{"compound": "a-InGaZnO4 obtained at a quenching rate of 3 K ps⁻¹", "system": "O atom (bonded to 1 Ga and 2 Zn at 1.88 to 2.02 Å), pristine structure from quench run 7", "method": "HSE06 on r2SCAN geometries", "remark": "such values missed their lab check; a learned potential made the glass", "quadrupole coupling C_Q of ¹⁷O [MHz]": -4.46}